DFT results

## unsupported (100) thin film of I41/amd anatase TiO2 with a thickness of 6 metal-atom layers, clean surface
one-shot HSE06 on r2SCAN+rVV10 orbitals and geometries results
remark: not checked against measurements; one-shot gaps come out too wide in this compound; the k-mesh can miss a band edge
bulk-referenced electron affinity (average of the two surfaces): 4.08 eV